First-principles data

Calculations on migration of the C interstitial in tantalum nitride (Ta$_4$N$_5$) in #87 (on the way C takes a site of N and pushes that atom out, in the fastest direction, along [001], under 1 bar each of CH4 and H2, as if the solution stayed dilute and no compound formed) with RPBE + harmonic transition-state theory on rescaled r²SCAN geometries and vibrations (remark: not checked against measurements) yield a log10 of the permeability in atoms/(m s) (100 °C) of -67.6, a log10 of the permeability in atoms/(m s) (400 °C) of -25.1 and a log10 of the permeability in atoms/(m s) (800 °C) of -5.2.
Calculations on the Σ51 (551)[1-10] symmetric tilt grain boundary in fcc Cu (pulled along its normal at 0 K with the lateral lattice held, 48-site bicrystal 2.5 Å across at its narrowest with boundaries 12 Å apart, 450 eV cutoff) with RPBE (remark: not checked against measurements; a rearranged structure's, as its atoms slid first; usually a few % past an instability) yield an ideal tensile strength (the highest normal stress) of 14.5 GPa.
Calculations on a surface Zn atom (bonded to H and 2 O; 0.3 Å above the adsorbate-free surface's top heavy atom) beside reacted SiH4 (split into SiH3 (on O) and H (on Zn)) on wurtzite (B4) ZnO with a bare (10$\bar{1}$0) surface (coverage 0.75 per nm²) with PBEsol ΔSCF on r²SCAN+rVV10 geometries (remark: its lab check passed, but had no case like this; its calibration, in a metal, may not carry over; other products may be lower) yield a core-level Zn 2p3/2 binding energy (from the vacuum level of the adsorbate-free surface, calibrated to one measured line) of 1026.58 eV.
Calculations on the gas-phase abstraction Ru(CH3)Cp(CO)2 + CH3 → Ru(CH2)Cp(CO)2 + CH4 with transition-state theory with Eckart tunneling on ωB97M-V//ωB97X-D3(BJ) (remark: not checked against measurements) yield a log10 of the reaction probability per collision (100 °C, high-pressure limit) of -9.5, a log10 of the reaction probability per collision (200 °C, high-pressure limit) of -8.6, a log10 of the reaction probability per collision (300 °C, high-pressure limit) of -7.9 and a log10 of the reaction probability per collision (400 °C, high-pressure limit) of -7.3.
Calculations on the reaction O$_2$* → 2 O* on Rh(111) precovered with 1.9 MeCp per nm² (1.57 nm² cell) with harmonic transition-state theory on optB88-vdW//rev-vdW-DF2 (remark: the same calculation in rev-vdW-DF2 missed its lab check on clean surfaces' barriers) yield a log10 of the forward rate constant in s⁻¹ (200 °C) of 12.6, a log10 of the forward rate constant in s⁻¹ (300 °C) of 12.7, a log10 of the forward rate constant in s⁻¹ (400 °C) of 12.7 and a log10 of the backward rate constant in s⁻¹ (300 °C, per site at unit coverages) of -8.8.
Calculations on a free-standing (110) film of 6 cation layers cut from tetragonal (P42/nmc) ZrO2 (indexed on a 3.6 × 3.6 × 5.2 Å cell, with 2 HF taken up on each face per 26 Å² cell) with HSE06 on r²SCAN+rVV10 geometries (remark: not checked against measurements; the bare film is only metastable; it may have no barrier to the lower form; only metastable) yield an energy change from the bare film (per HF taken up, negative if favorable) of -2.234 eV.
With RPBE + transition-state theory with a kT/h prefactor, we obtain for oxygen vacancy near the a-Al$_2$O$_3$/a-SiO$_2$ interface (0.9 Å into the amorphous SiO2 from interface 1, total charge 0, reaction: Si-Si + H2O → Si-OH + H-Si) (remark: one path at one site in one model; an end point may not be fully relaxed; more than one step, with one saddle converged; not checked against measurements) a log10 of the zero-point-corrected forward rate per second (at 125 °C) of -10.3 and a log10 of the zero-point-corrected forward rate per second (at 400 °C) of -0.6.
Calculations on Sr-doped polar orthorhombic (Pca2_1) HfO$_2$ with Sr on 3.12% of cation sites, compensating vacancies on 1.56% and uncompensated vacancies on 3.12% of the O sites (stress-free, one quasi-random Hf31SrO61 cell, single domain, axis 1 the long one and 3 along the polarization as counted from fluorite) with r²SCAN+rVV10 yield a clamped-ion piezoelectric constant e33 of 0.56 C/m², an internal-strain part of the piezoelectric constant e33 of -2.10 C/m² and a clamped-ion elastic constant C33 of 430 GPa.